1. polar orthorhombic (Pca21) HfO2 with Ce on 12.5% of the cation sites, with the dopants clustered on neighbouring sites, stress-free, Hf28Ce4O64 cell, single domain, axis 1 the long one and 3 along the polarization as counted from fluorite: PBEsol (remark: not checked against measurements) piezoelectric coefficient e33 -1.46 C/m², piezoelectric coefficient e31 -1.39 C/m², piezoelectric coefficient e32 -1.36 C/m², piezoelectric coefficient e15 -0.15 C/m², piezoelectric coefficient e24 0.66 C/m²
2. reactant complex of the gas-phase oxidative addition RhCp + CH3OH → RhH(CH3O)Cp, triplet state: ωB97M-V//ωB97X-D3(BJ) (remark: not checked against measurements) relative enthalpy ΔH at 298 K (isolated reactants taken as zero) -63.9 kJ/mol
3. pristine freestanding hexagonal SiO2 bilayer with one NO molecule on it, in its well within the opening: HSE06-D3(BJ) on r2SCAN+rVV10 geometries net magnetic moment 1 Bohr magnetons, calculated band gap at Γ for a periodic sheet of 84 atoms 2.73 eV
4. perovskite compound KTaO3, stress-free, space group Pm-3m, pseudocubic axes a ≤ b ≤ c, single domain at 0 K and fixed strain: LDA (remark: the same calculation in r2SCAN+rVV10 missed its lab check; the soft mode is very sensitive to the pseudopotentials) effective dielectric constant along the c axis over a ±1 MV/cm field range 121, induced polarization along c at 1 MV/cm 10.61 μC cm⁻², volumetric capacitive energy density at 1 MV cm⁻¹ along c 4.67 J/cm³
5. solid Si4O4Cl8 (SMILES Cl[Si]1(Cl)O[Si](Cl)(Cl)O[Si](Cl)(Cl)O[Si](Cl)(Cl)O1), 1 formula unit per primitive cell of the P-1 molecular crystal: PBE0-D4//rev-vdW-DF2 (remark: the same calculation in rev-vdW-DF2 missed its lab check on differences between like compounds; melting and decomposition are ignored; a very soft mode may overstate the entropy and pressure) base-10 logarithm of the vapor pressure in Pa at 25 °C -3.1, base-10 logarithm of the vapor pressure in Pa at 75 °C -0.1, base-10 logarithm of the vapor pressure in Pa at 125 °C 2.2, subl. temp. (VP = 1 mmHg) 397 K
6. Rh(CH2CHCCH2) adsorbed on Rh(111): r2SCAN+rVV10//rev-vdW-DF2 (remark: the same calculation in rev-vdW-DF2 missed its lab check; the slab's lower magnetic state isn't used) formation energy w.r.t. Rh(s) + CH4(g) + H2(g) 4.56 eV
7. 25% Zr-substituted polar orthorhombic HfO2 (Pca21) with layer-by-layer dopant filling of adjacent cation planes normal to a, mechanically free, Hf24Zr8O64 cell, monodomain, long axis as 1, polarization as 3, sign of P taken from the fluorite reference: r2SCAN+rVV10 (remark: not checked against measurements) elastic constant C11 406 GPa, elastic constant C22 412 GPa, elastic constant C33 399 GPa, elastic constant C23 133 GPa, elastic constant C13 118 GPa, elastic constant C12 157 GPa
8. near-interfacial V_O in an amorphous HfO2/InGa3Zn2O8 bilayer, both layers amorphous, 2.5 Å into the amorphous InGa3Zn2O8 from interface 1, total charge +2, reaction: H in the O vacancy + H on a nearby anion → the vacancy + H2: HISS (remark: one path at one site in one model; not checked against measurements) forward barrier height 0.70 eV, Ea,rev 0.21 eV, reaction energy 0.49 eV
9. Ti2AlN (P63/mmc, #194), molybdenum diffusion via vacancies, substituting for Al, as a complex with a vacant Al site: optB86b-vdW on r2SCAN geometries (remark: the same calculation in r2SCAN missed its lab check) Ea for diffusion at constant cv 0.85 eV
10. Ga–P bond cleavage in Ga(OH)2(H2O)-PH2 (a cluster model of GaP) by OH⁻ in aqueous solution, reactants plus 3 explicit H2O, etchant conc. 1 M, hydrolysis route: r2SCAN-D4/SMD//B3LYP-D4 (remark: this method missed its lab check; includes the metal's uptake of water; the metal may hold too few waters) G(reactant complex) − G(separated reactants) at 25 °C -57.6 kJ/mol, G(TS1) − G(separated reactants) for Ga-O formation and Ga-P cleavage at 25 °C 29.8 kJ/mol, Gibbs energy of the intermediate relative to the separated reactants (with the bond broken and no new group other than water on the metal, 25 °C) 9.6 kJ/mol, Gibbs energy ΔG of the post-reactive complex relative to the reactants at infinite separation (25 °C) -60.6 kJ/mol
11. gaseous RhF4, name: rhodium tetrafluoride: ωB97X-D3(BJ) rhodium–fluorine distance (centre to ligand) 1.817 Å, F-Rh-F bond angle (min.) 90 deg, maximum F–Rh–F valence angle 180 deg
12. bare Si(100) in the p(2×2) buckled-dimer reconstruction, F atom (bonded to Si of the surface; F-surface Si 1.60 Å) of reacted NF3 (split into N (on Si) and 3 × F (on Si)), adsorbate coverage of 0.85 per nm²: HSE06 ΔSCF on r2SCAN+rVV10 geometries (remark: not checked against measurements; other products may be lower) F 1s core-electron binding energy shift (ΔCEBE) relative to F bound to N in an isolated NF3 molecule -4.51 eV
13. gaseous AlH(SiH3), name: hydrido(silyl)aluminium: ωB97M-V//ωB97X-D3(BJ) Al 3p contribution to the orbital occupied by the extra electron at the optimized anion geometry 45 %, Al 3s contribution to the orbital occupied by the extra electron at the optimized anion geometry 31 %, Si 3p contribution to the orbital occupied by the extra electron at the optimized anion geometry 9 %, H 1s contribution to the orbital occupied by the extra electron at the optimized anion geometry 8 %, proportion of the added electron's orbital lying outside the occupied shells of the free atoms at the optimized anion geometry 5 %, rms radius of the added electron's orbital at the anion equilibrium geometry 2.2 Å
14. gaseous BHBr⁺, singlet, cation of: bromohydridoboron: ωB97X-D3(BJ) harmonic wavenumber of normal mode 1 of 4 in order of increasing frequency 708 cm^-1, harmonic wavenumber of normal mode 2 of 4 in order of increasing frequency 709 cm^-1, harmonic wavenumber of normal mode 3 of 4 in order of increasing frequency 966 cm^-1, harmonic wavenumber of normal mode 4 of 4 in order of increasing frequency 2856 cm^-1
15. clean tungsten (110) surface, reaction Mo(C6H6)2 → Mo(C6H6)* + C6H6*, 1.13 nm² of surface per supercell: optB88-vdW//r2SCAN+rVV10 (remark: r2SCAN+rVV10 missed its lab check on barriers; a higher saddle may lie on the way; a structure isn't fully relaxed; crowded by its periodic images) ΔETS (vs. separated reactants) -2.77 eV
16. H⁺ dissociation from aqueous [WO2F3(H2O)]⁻ to form [WO2F3(OH)]²⁻: ωB97M-V/C-PCM//B3LYP-D4 with no outer waters and a literature proton hydration energy (remark: the same calculation in ωB97M-V/SMD missed its lab check) dissociation constant (pKa, 25 °C) 7.8
17. 4H-SiC, nearest-neighbor F_C–N_C pair, 4H polytype, charge -1, spin 1/2, on the hexagonal site of C and the quasi-cubic site of C, about C1 symmetry, nucleus: N with 3 Si at 1.73 to 1.80 Å, part of the defect, 3.96 Å from the atom with the most spin: HSE06 ¹⁴N isotropic hyperfine coupling constant 0.01 MHz, ¹⁴N anisotropic hyperfine constant b (A∥ = a + 2b) 0.10 MHz, ¹⁴N quadrupole coupling constant e²qQ/h -3.11 MHz, asymmetry parameter η 0.09, atomic spin population (Voronoi partitioning) 0.001 electrons
18. (OH + H)/AlN(10-10) (one Al-OH bond per top Al, one N-H bond per top N), adsorbed product of the step O-H* + SiMe3(NMe2) → O-SiMe3* + HNMe2, adsorbate coverage of 1.08 per nm²: r2SCAN on r2SCAN+rVV10 geometries (remark: the surface is metastable, as it has a lower form; the product may have lower forms) vacuum level (VL) shift due to the adsorbate, referenced to the adsorbate-free surface -0.11 eV
19. Ru(0001), with a quarter layer of O in hcp hollows (2×2), Cl atom (in a molecule with no bond to the surface; bonded to 2 F) of intact adsorbed ClF3, coverage 0.99 per nm²: r2SCAN ΔSCF on r2SCAN+rVV10 geometries (remark: not checked against measurements; partly dissociated, with a bond stretched by over 18%; at best metastable, as a reacted form is lower) chlorine 2p3/2 chemical shift (initial-state part, relative to chlorine bonded to 3 F in ClF3 vapour, after adding the work function of the surface without adsorbates) -0.94 eV
20. bulk solid Ti(NO3)4, P21/c phase, molecular solid, 4 formula units in each primitive cell: PBE0-D4//rev-vdW-DF2 (remark: the same calculation in rev-vdW-DF2 missed its lab check on differences between like compounds; melting and decomposition are ignored) base-10 logarithm of the vapor pressure in Pa at -50 °C 0.9, base-10 logarithm of the vapor pressure in Pa at 0 °C 3.6, base-10 logarithm of the vapor pressure in Pa at 25 °C 4.6, base-10 logarithm of the vapor pressure in Pa at 50 °C 5.5, subl. temp. (VP = 1 mmHg) 243 K
21. non-crystalline Si3N4 with 4.3 surface NH2 and 4.3 surface NH per square nanometer, reaction C4H11O3Si* + H* → C4H10 + H2O3Si* at a full inhibitor layer of butyltrihydroxysilane (bound by Si(nBu)(OH)3 + NH2* → SiC4H11O3* + NH3; 3.4 per nm²), 1.16 nm² of surface per supercell: transition-state theory on HSE06-D3(BJ)//r2SCAN+rVV10 (remark: r2SCAN+rVV10 missed its lab check on layers' densities and losses; its edge-sharing tetrahedra may be unusually reactive; one patch of a glass that a learned potential made; the slab has a lower form) Arrhenius activation energy for the forward reaction (250 °C) 3.04 eV, decadic logarithm of the rate constant for the forward step in s⁻¹ at 250 °C -17.0, log10 of the reverse rate constant in s⁻¹ at 250 °C -20.4
22. InGaZnO4 in a low-density amorphous state at 5.53 g/cm³, Ga atom (bonded to 4 O; 3.28 Å from the defect) at interstitial H (charge -1; as H on metal; nearest metals Zn at 1.6 Å, Zn at 1.7 Å, In at 2.3 Å, Ga at 3.3 Å and Zn at 3.5 Å): r2SCAN (remark: not checked against measurements; a learned potential made the glass; usually not the lowest form at this charge; without the cell's charged background, about 0.2 eV higher per unit of positive charge; with the core hole its sign may differ) initial-state Ga 1s core-level binding energy shift relative to the Ga average in the defect-free film 0.25 eV, Ga 1s binding energy shift in the initial-state approximation, relative to the same atom without the defect -0.10 eV
23. electron-impact cracking of POBr2 gas to POBr⁺ + Br + 2e⁻: ωB97M-V//ωB97X-D3(BJ) (remark: not checked against measurements) reaction threshold energy from thermochemistry at 0 K 11.62 eV
24. zinc-blende SiGe (F-43m), interstitial Si, an ordered alloy, charge 0, C1 symmetry, local vibrational mode: the 3rd highest of 4, in a phonon gap: r2SCAN angle of the mode eigenvector to a ⟨111⟩ axis at the defect's silicon atom 13 deg
25. SiH2I on Si-terminated TaSi2(10-12): r2SCAN+rVV10//rev-vdW-DF2 (remark: the same calculation in rev-vdW-DF2 missed its lab check) formation energy E_f with respect to gaseous SiH4, HI and H2 -1.87 eV
26. polar orthorhombic (Pca21) ZrO2 with Ti on 6.25% of the cation sites, clamped to the polar phase's (001) plane at 0% biaxial strain, in its own lowest orientation, one quasi-random Zr30Ti2O64 cell: r2SCAN+rVV10 (remark: not checked against measurements) relative energy (polar Pca2_1 film = 0) 0.0 meV per formula unit
27. gaseous [(CuF)2]⁻, doublet, anion of: copper monofluoride dimer: ωB97X-D3(BJ) harmonic wavenumber of normal mode 1 of 6 in order of increasing frequency 57 cm^-1, harmonic wavenumber of normal mode 2 of 6 in order of increasing frequency 138 cm^-1, harmonic wavenumber of normal mode 3 of 6 in order of increasing frequency 159 cm^-1, harmonic wavenumber of normal mode 4 of 6 in order of increasing frequency 316 cm^-1, harmonic wavenumber of normal mode 5 of 6 in order of increasing frequency 422 cm^-1, harmonic wavenumber of normal mode 6 of 6 in order of increasing frequency 572 cm^-1
28. the gas-phase reaction SnH3(OMe) → SnH4 + HCHO: transition-state theory on CCSD(T)//PBE0-D3(BJ) (remark: not checked against measurements) base-10 logarithm of the high-pressure limiting rate constant (in s⁻¹) at 200 °C -13.0, base-10 logarithm of the high-pressure limiting rate constant (in s⁻¹) at 300 °C -8.5, base-10 logarithm of the high-pressure limiting rate constant (in s⁻¹) at 400 °C -5.3
29. abstraction AlH(CH3)2(g) + CH3(g) → Al(CH3)2(g) + CH4(g): transition-state theory with Eckart tunneling on PW6B95-D3(BJ)//ωB97X-D3(BJ) log10 k at 100 °C (high-pressure limit, k in cm³ molecule⁻¹ s⁻¹) -13.4, log10 k at 200 °C (high-pressure limit, k in cm³ molecule⁻¹ s⁻¹) -13.4, log10 k at 300 °C (high-pressure limit, k in cm³ molecule⁻¹ s⁻¹) -13.3, log10 k at 400 °C (high-pressure limit, k in cm³ molecule⁻¹ s⁻¹) -13.2
30. wurtzite GaN with Lu on 8.33% of the cation sites, (0001) film at -2% biaxial strain, one quasi-random Ga44Lu4N48 cell: PBEsol (remark: not checked against measurements) ε11^S (static, ⊥ c) 9.93, static dielectric constant along c at fixed strain 11.32
31. gas-phase reaction CCl2 → CCl + Cl: PBE0-D3(BJ) DH_298 (bond dissociation enthalpy) 328.2 kJ/mol, ΔS of reaction at T = 298 K and p = 1 bar 124 J/(mol K)
32. hydrogenated amorphous silicon carbide (SiC:H) with 42% H (modelled as Si40C44H60), reaction Si-Si + HCl → Si-Cl + H-Si of one molecule with one Si-Si bond, at one 2.49 Å bond picked for a low product, with the attacked Si bonded to 1 H, 2 C and 1 Si, and the leaving Si to 3 C and 1 Si at angles of 98°, 107° and 135° to the bond, with the molecule beside it, before it reacts: r2SCAN+rVV10 (remark: the glass is a bond-switching model) Bader atomic charge Q of the attacked silicon centre 2.14 e, net Bader charge on the departing Si 1.84 e, AIM charge on the chlorine atom from the reactant molecule -0.38 e, net atomic charge of the transferred H from Bader analysis 0.32 e